{"compound": "HfPtS4", "space_group": "P2/m", "method": "PBE+D3(BJ)", "remark": "doubtful: the cell's symmetry or starting geometry may have kept it from a lower structure", "mean distance to the nearest neighbour [Å]": 2.446}